First-principles data

Calculations on PtSi2P4 [C2/m, no. 12] (spin polarization neglected) with r²SCAN+rVV10 yield a volume of 19.0 Å³/atom.

Calculations on MgAlSb [P3m1] with r²SCAN+rVV10 yield a volume of 24.6 Å³/atom.

With r2SCAN, we obtain for rocksalt HfC [Fm-3m, no. 225] (spin polarization neglected) a volume of 12.5 Å³/atom.

Calculations on Co2Sb2O5 [Pmn2_1, no. 31] with r²SCAN+U+rVV10 yield a volume of 13.8 Å³/atom.